With PET-MAD-S 1.6 (machine-learned potential), we obtain for In4As2PSb (P-42m) a bulk modulus of 54 GPa.
With r2SCAN, we obtain for the α-Ga2O3 (0001) surface (9.0 Å thick) an ionization energy of 7.04 eV.